First-principles data

AgInHfS3 (Cmcm) was studied in DFT (r2SCAN), where its mean electron mass equals 0.37 m_e.
Within DFT (r2SCAN), CsTiTeSe (Cc, #9) (remark: doubtful) is found to have a mean electron mass of 1.83 m_e.
Within rVV10, BaBi₂O₄ (R-3m, #166) is found to have a mean electron mass of 2.98 m_e.
Within hybrid DFT (HSE06), Cs₂K₂ZnBi₂ (R-3m, #166) is found to have a mean electron mass of 0.21 m_e.